Calculated properties

## H-covered Si(001)-2×1, reaction Ge2H6(g) + H* → GeH3* + GeH4(g) (exchange with a surface group; the molecule's Ge atom gives one of its own H atoms to the leaving group, and takes the surface's) at a surface Ge atom next to Si, 2.36 nm² cell
HSE06-D3(BJ)//r²SCAN+rVV10 results
remark: not checked against measurements
binding energy before reaction (negative if bound): -0.54 eV
energy change on going from the separated reactants to the separated products: -0.38 eV
reaction energy to the adsorbed product state, referenced to the separated reactants, before desorption: -0.70 eV
energy required to desorb the gaseous product: 0.32 eV

## Cl-covered Si(110), reaction H(g) + Cl* → HCl(g) (abstraction by a radical) at a surface Si atom, 1.25 nm² cell
HSE06-D3(BJ)//r²SCAN+rVV10 with a ωB97M-V cluster correction results
remark: not checked against measurements; includes the strain of a crowded layer
binding energy before reaction (negative if bound): 0.03 eV
energy change on going from the separated reactants to the separated products: -0.81 eV
reaction energy to the adsorbed product state, referenced to the separated reactants, before desorption: -1.03 eV
energy required to desorb the gaseous product: 0.23 eV

## silanol-terminated SiO₂(101) in the α-cristobalite structure, α_OH = 4.9 OH/nm² (single silanols only), reaction O-H* + SiMe2(NMe2)2 → O-SiMe2(NMe2)* + HNMe2 (first ligand exchange), 1.63 nm² surface cell
RPBE//r²SCAN+rVV10 results
remark: not checked against measurements
binding energy before reaction (negative if bound): 0.14 eV
energy change on going from the separated reactants to the separated products: -0.61 eV
ΔE_rxn from the separated reactants to the separated products, at the most favourable site found: -0.79 eV

## chlorinated monoclinic HfO2(-111), with 2.3 terminal Cl and 6.9 bridging Cl per nm², etch step *HfCl3 + HCl(g) → *HfCl3-Cl + H (on 1 O) (HCl splitting its H-Cl bond), 1.31 nm² cell
RPBE//r²SCAN+rVV10 results
remark: not checked against measurements; includes the strain of a crowded layer
initial-state adsorption energy E_ads (negative values indicate binding): 0.04 eV
reaction energy from the separated reactants to the product: 1.62 eV

## hydroxylated alpha-Al₂O₃ (0001) surface with 15.3 bridging OH groups per square nanometre, reaction O-SiMe3* + Al2Me6 → O-Al2Me5* + SiMe4 (inhibitor's displacement; following O-H* + SiMe3(NMe2) → O-SiMe3* + HNMe2; the grafted Si is bonded to one O of the surface), 1.37 nm² surface cell
HSE06-D3(BJ)//r²SCAN+rVV10 results
remark: not checked against measurements
binding energy before reaction (negative if bound): -0.88 eV
ΔE_rxn from the separated reactants to the separated products, at the most favourable site found: -1.14 eV

## otherwise H-saturated Ge(110), reaction Si2H6(g) → Si2H5* + H* (dissociative adsorption) at two bonded surface atoms (bare Ge and bare Ge), 1.36 nm² surface cell
HSE06-D3(BJ)//r²SCAN+rVV10 results
remark: not checked against measurements
binding energy before reaction (negative if bound): -0.62 eV
reaction energy relative to the separated reactants: -1.87 eV

## bare rutile SnO2(110), reaction SiMe3(NMe2) → SiMe3* + NMe2* (dissociative adsorption), 1.29 nm² surface cell
HSE06-D3(BJ)//r²SCAN+rVV10 results
remark: not checked against measurements; sensitive to the slab's thickness
binding energy before reaction (negative if bound): -1.82 eV

## (0001) surface of β-Si₃N₄ terminated by NH₂ (6.0 nm⁻²) and NH (6.0 nm⁻²), etch step (*N)SiF3 + H2(g) → *NH + SiHF3(g) (H2 breaking the last Si-N back bond; once the site has reacted with 2 HF; the site also has a dative bond), 1.50 nm² surface cell
RPBE//r²SCAN+rVV10 results
remark: not checked against measurements; the reference surface relaxed to a lower form
binding energy of the reactant to the surface (negative if bound): 0.03 eV
ΣE(isolated products) − ΣE(isolated reactants): 0.05 eV
E(adsorbed products) − E(separated reactants): 0.11 eV
E_des of the gaseous product: -0.06 eV

## GaN(10-10), with one NH2 on each top Ga and one H on each top N, reaction N-GaMe2* + NH3 → N-GaMe(NH2)* + CH4 (co-reactant's ligand exchange; following N-H* + GaMe3 → N-GaMe2* + CH4; the grafted Ga is bonded to one N and one NH2 of the surface), 0.99 nm² cell
r²SCAN+rVV10 results
remark: not checked against measurements
binding energy before reaction (negative if bound): -0.48 eV
energy change on going from the separated reactants to the separated products: -0.10 eV
ΔE_rxn from the separated reactants to the separated products, at the most favourable site found: -0.78 eV
reaction energy to the adsorbed product state, referenced to the separated reactants, before desorption: -0.36 eV
energy required to desorb the gaseous product: 0.25 eV

## α-AlF₃(01-12), five-coordinated site, ligand transfer F* + AlCl3 → Cl* + AlFCl2, which hands Cl to a top Al atom (originally bonded to 5 F), 1.92 nm² surface cell
ωB97M-V//r²SCAN+rVV10 results
remark: not checked against measurements
initial-state adsorption energy E_ads (negative values indicate binding): -2.79 eV

## otherwise H-terminated 4H-SiC(0001), reaction SiH2(g) + CH3* → CH2(SiH3)* (insertion in a surface bond) at a surface Si atom, next to an H-covered Si atom, in-plane cell area 0.98 nm²
ωB97M-V//r²SCAN+rVV10 results
remark: not checked against measurements; a structure isn't fully relaxed
binding energy before reaction (negative if bound): -0.27 eV
reaction energy relative to the separated reactants: -2.32 eV

## clean Si₀.₇₅Ge₀.₂₅(001)-(2×1) surface, reaction Si2H6(g) → Si2H5* + H* (dissociative adsorption) at the two atoms of one dimer (bare Si and bare Si), 2.41 nm² surface cell
r²SCAN+rVV10 results
remark: not checked against measurements; one random arrangement of the alloy
binding energy before reaction (negative if bound): -0.62 eV
reaction energy relative to the separated reactants: -2.48 eV